## Ge interstitial in a-AlN, mean over cells' lowest sites
r²SCAN+rVV10 on r²SCAN geometries results
remark: not checked against measurements; a learned potential made the glass; a charge between them is left out, as it didn't stay on the guest
transition level above valence band (+4/+2): 0.01 eV

## Si, Cl interstitial defect paired with C at a substitutional site (Cl<sub>i</sub>–C<sub>Si</sub>), net spin 0 μB at charge +1 and 1 μB at charge 0
r²SCAN results
remark: this method missed its lab check
transition level above valence band (+1/0): 0.61 eV
transition level below conduction band (+1/0): 0.16 eV